DFT results

| Formula | Symmetry | Case | Theory | Remark | Result |
|---|---|---|---|---|---|
| Ga$_{2}$Al$_{2}$As$_{2}$O$_{9}$ | Pbam | Si$_\text{Ga}$ defect, in the growth environment that most promotes this defect | r²SCAN with HSE06 band edges | - | energy of formation for net charge +1 with the electron chemical potential at the VBM -1.89 eV; energy of formation for net charge 0 with the electron chemical potential at the VBM 1.44 eV; energy of formation for net charge -1 with the electron chemical potential at the VBM 5.79 eV |
| zinc-blende InSb | F-43m | Sb on In's site, in the growth that favours it most | r²SCAN+rVV10 with HSE06 band edges | further charges may be stable | energy of formation for net charge +2 with the electron chemical potential at the VBM 0.72 eV; energy of formation for net charge +1 with the electron chemical potential at the VBM 0.88 eV |
| Ag$_{4}$P$_{2}$S$_{7}$ | C2/c | Br$_\text{S}$ defect, Wyckoff site 8f, x = 0.0, y = 0.37, z = 0.6, optimal growth conditions for forming this defect | r²SCAN with HSE06 band edges | - | energy of formation for net charge +1 with the electron chemical potential at the VBM 0.28 eV; energy of formation for net charge -1 with the electron chemical potential at the VBM 3.19 eV |
| SrSnSi$_{3}$O$_{9}$ | P$\bar{6}$c2 | v$_\text{O}$ defect, Wyckoff 6k, (x, y, z) = (0.42, 0.29, 0.25), lowest defect E$_{f}$ over the allowed chemical potential range | r²SCAN with HSE06 band edges | further charges may be stable | energy of formation for net charge +2 with the electron chemical potential at the VBM -2.23 eV; energy of formation for net charge +1 with the electron chemical potential at the VBM 0.66 eV; energy of formation for net charge 0 with the electron chemical potential at the VBM 2.84 eV |
| KSc$_{2}$F$_{7}$ | Cmmm | Sc$_\text{i}$ defect, in the growth environment that most promotes this defect | r²SCAN with HSE06 band edges | further charges may be stable | energy of formation for net charge +3 with the electron chemical potential at the VBM -17.96 eV; energy of formation for net charge +2 with the electron chemical potential at the VBM -11.98 eV; energy of formation for net charge +1 with the electron chemical potential at the VBM -4.56 eV |
| Rb$_{2}$Hg$_{2}$SnTe$_{4}$ | C2/m | F$_\text{Te}$ defect, Wyckoff position 4i (0.49, 0, 0.25), at the chemical potential limit that most favours the defect | r²SCAN+rVV10 with HSE06 band edges | - | energy of formation for net charge +1 with the electron chemical potential at the VBM 0.89 eV; energy of formation for net charge -1 with the electron chemical potential at the VBM 1.15 eV |
| CaIn2S4 | Cccm | In on Ca's site, in the growth that favours it most | r²SCAN with HSE06 band edges | - | energy of formation for net charge +1 with the electron chemical potential at the VBM -0.34 eV; energy of formation for net charge 0 with the electron chemical potential at the VBM 1.15 eV; energy of formation for net charge -1 with the electron chemical potential at the VBM 2.83 eV |
| Sb$_{2}$S$_{3}$ (antimony(III) sulfide) | C2/m | F$_\text{S}$ defect, Wyckoff position 4i (0.43, 0, 0.66), at the chemical potential limit that most favours the defect | r²SCAN+rVV10 with HSE06 band edges | - | energy of formation for net charge +1 with the electron chemical potential at the VBM -0.39 eV; energy of formation for net charge -1 with the electron chemical potential at the VBM 2.41 eV |
| CaZn$_{2}$Sb$_{2}$ | P$\bar{3}$m1 | Ca$_\text{Zn}$ defect, in the growth environment that most promotes this defect | r²SCAN+rVV10 with HSE06 band edges | - | energy of formation for net charge 0 with the electron chemical potential at the VBM 1.08 eV |
| HgCd$_{2}$SeS$_{2}$ | Cmc2$_{1}$ | v$_\text{Hg}$ defect, in the growth environment that most promotes this defect | r²SCAN+rVV10 with HSE06 band edges | further charges may be stable | energy of formation for net charge -2 with the electron chemical potential at the VBM 3.29 eV |
| α-strontium cyanamide | - | Si$_\text{N}$ defect, 4c site (0.42, 0.25, 0.32), most favorable growth conditions for this defect | r²SCAN with HSE06 band edges | further charges may be stable | energy of formation for net charge +1 with the electron chemical potential at the VBM 2.70 eV; energy of formation for net charge 0 with the electron chemical potential at the VBM 4.33 eV; energy of formation for net charge -1 with the electron chemical potential at the VBM 6.81 eV |
| YAlF$_{6}$ | Fm$\bar{3}$m | H$_\text{i}$ defect, in the growth environment that most promotes this defect | r²SCAN with HSE06 band edges | - | energy of formation for net charge +1 with the electron chemical potential at the VBM -3.06 eV; energy of formation for net charge -1 with the electron chemical potential at the VBM 9.51 eV |